compound; space group; case; theory; ionization potential [eV]
ordered Hg₀.₇₅Zn₀.₂₅Te; R3m; (112̄0) surface, 9.1 Å film; PBEsol+D3; 5.04